Task: estimate the r2SCAN meta-GGA result for Pb3(IO3)2Cl4 (space group C2/c).
Answer: bulk modulus B 28 GPa

Task: estimate the r2SCAN meta-GGA result for tetragonal Ca2Pt4InSi3 (space group P-4m2).
Answer: principal component of the electric field gradient at the calcium site 1.62 ×10²¹ V/m², (V_xx − V_yy)/V_zz at the Ca site 0.17, absolute value of eQV_zz/h at the calcium nucleus 1.60 MHz, position of the highest-frequency peak in the calcium NQR spectrum 0.341 MHz, principal component of the electric field gradient at the indium site -7.23 ×10²¹ V/m² and (V_xx − V_yy)/V_zz at the In site 0.00

Q: What does r2SCAN+U give for monoclinic Ni3O2(BO3) (space group P2/m)?
A: The d ln M/d ln V is 0.31 and the bulk modulus −V(∂P/∂V) is 191 GPa.

Q: What does r2SCAN meta-GGA give for Sr4Cu2WMoO12 (space group P4/m)?
A: The elastic tensor component C11 is 268 GPa, the elastic tensor component C12 is 87.4 GPa, the elastic tensor component C13 is 102 GPa, the elastic tensor component C33 is 172 GPa, the elastic tensor component C44 is 48.5 GPa and the elastic tensor component C66 is 76.5 GPa.

Q: What does r2SCAN meta-GGA give for SrIrGa4 (space group Cmcm)?
A: The reflectivity at 450 nm is 60 %, the reflectivity at 550 nm is 63 %, the reflectivity at 633 nm is 66 % and the reflectivity at 650 nm is 66 %.

Q: What does r2SCAN+rVV10 give for orthorhombic NiVSe3 (space group Ama2)?
A: The absolute value of eQV_zz/h at the vanadium nucleus is 1.47 MHz and the position of the highest-frequency peak in the vanadium NQR spectrum is 0.299 MHz.

Q: What does r2SCAN meta-GGA give for orthorhombic MnNi2 (space group Pnma)?
A: The principal component of the electric field gradient at the manganese site is 0.47 ×10²¹ V/m², the (V_xx − V_yy)/V_zz at the Mn site is 0.04, the absolute value of eQV_zz/h at the manganese nucleus is 3.72 MHz and the position of the highest-frequency peak in the manganese NQR spectrum is 1.12 MHz.

Task: estimate the r2SCAN shifted to the HSE06 gap result for monoclinic PbAcO2F (space group P21/m).
Answer: zero-frequency electronic refractive index 1.93, ε_∞ 3.72, index of refraction n for 589 nm light 1.99, birefringence in the long-wavelength limit 0.070, optical anisotropy Δn (589 nm) 0.074 and Abbe value 22